Compound; Space group; System; Method; Remark; Result
AlBiFe2O6; R3; -; DFT-PBEsol; -; me* 1.65 mₑ
monoclinic W2Mo2SSe7; Pm; -; PET-OMat-S+D3(BJ) (machine-learned potential); -; atomic volume 19.6 A^3/atom
In4PAs3; Pmm2; +1.2% biaxial strain in the (001) plane; PET-OMat-S (machine-learned potential); -; atomic volume 29.2 A^3/atom
trigonal Cd2STe; P3m1; +1.5% equibiaxial strain in (0001), other strain components zero; DFT-PBEsol; -; "mean NN distance 2.615 angstrom; minimum first-shell coordination distance d_min of Cd 2.531 angstrom; maximum distance from Cd to its first-shell neighbors 2.825 angstrom"
hexagonal AlBNP; P-6m2; external pressure of 4 GPa; PBE+D3(BJ); -; ΔV/V -10.82 %
orthorhombic Cu3NbSe2S2; Cmm2; +0.5% equibiaxial strain in (001); MACE-MPA-0 (machine-learned potential); -; atomic volume 22.6 A^3/atom
monoclinic ZnSnO2; Pm; -; PBE+D3(BJ); -; "ρ 5.970 g cm⁻³; mean NN distance 2.076 angstrom; a-axis length 4.794 angstrom; cell parameter along the b axis 3.399 angstrom; c-axis length 11.09 angstrom; cell angle beta (conventional cell) 93.26 deg"
orthorhombic ZrNb3Si4; Pmmm; -; DFT-PBE; doubtful; electronic DOS in a window of about ±0.2 eV centered on the Fermi energy 0.487 states/eV per atom
Mg2CdZnO4; Pm; -1% biaxial strain in the (001) plane; PBEsol+D3; -; theoretical min. direct gap 1.165 eV
monoclinic Ga2AlBAs4; Pm; -; PBE+D3; -; theoretical min. direct gap 0.213 eV
monoclinic SnGe3Si2N8; Pm; +1.2% equibiaxial strain in (001); DFT (r2SCAN); -; "maximum distance from Sn to its first-shell neighbors 2.008 angstrom; lattice strain Δd/d0 of the (001) planes -0.821 %"
NiZn; R-3m; on the lattice of CuZn; DFT (LDA); -; "electronic DOS in a window of about ±0.2 eV centered on the Fermi energy 0.773 states/eV per atom; largest local magnetic moment (spin contribution) 0.000 μ_B"
Al5PAs4; R3m; -1% biaxial strain in the (0001) plane; DFT-PBEsol; -; me* 0.31 mₑ
trigonal Sn2S2SeTe; P3m1; +2% equibiaxial strain in (0001); r2SCAN+rVV10; -; electronic DOS in a window of about ±0.2 eV centered on the Fermi energy 0.211 states/eV per atom
rhombohedral TiBiFe2O6; R3; applied [11-20]–[0001] shear of +3.38%; DFT-PBE; not the ground state; "electronic DOS in a window of about ±0.2 eV centered on the Fermi energy 0.550 states/eV per atom; spin polarisation of the electronic states near the Fermi level -99.98 %; largest local magnetic moment (spin contribution) 3.816 μ_B; strain energy per atom 1.525 meV per atom; σ_shear 1.233 GPa"
cubic ZrVMnOs; F-43m; -; PBE+rVV10L; doubtful; electronic DOS in a window of about ±0.2 eV centered on the Fermi energy 0.305 states/eV per atom
tetragonal Ti2HgN2; P4mm; external pressure of 15 GPa; DFT-PBEsol; -; ΔV/V -11.46 %
hexagonal AlBN2; P-6m2; -; rVV10; -; "a-axis length 2.888 angstrom; c-axis length 6.982 angstrom; ρ 2.167 g cm⁻³; mean NN distance 1.667 angstrom"
trigonal MnCd2ZnO4; P3m1; -; PET-OMat-S (machine-learned potential); -; "stiffness matrix element C44 22.55 GPa; Poisson's ratio (Voigt–Reuss–Hill average) 0.386; longitudinal wave velocity of the polycrystalline aggregate 4.878 km s⁻¹; polycrystalline shear wave velocity 2.101 km s⁻¹; Debye characteristic temperature from elastic data 285.6 K"
γ-TiAl; P4/mmm; -; SevenNet-l3i5 (machine-learned potential); without LO-TO splitting; top zone-centre optical mode 315 cm⁻¹
tetragonal TaVC2; P4/mmm; -; DFT-PBE; -; lowest ω_opt(Γ) (< 0 if imaginary) 196.9 cm⁻¹
hexagonal Fe6GaBi; P-6m2; FM ordering; DFT-PBEsol; -; "a-axis length 5.310 angstrom; c-axis length 4.235 angstrom; ρ 9.857 g cm⁻³; mean NN distance 2.507 angstrom"
monoclinic In2Au3Sn2; C2/m; -; PET-OMat-S (machine-learned potential); "doubtful: it relaxed to a cell whose proportions differ from the given one's by over 8%; without LO-TO splitting"; top zone-centre optical mode 122 cm⁻¹
Zn2SSe; P3m1; +3% uniaxial strain along [11-20], other dimensions held; DFT (r2SCAN); -; me* 0.16 mₑ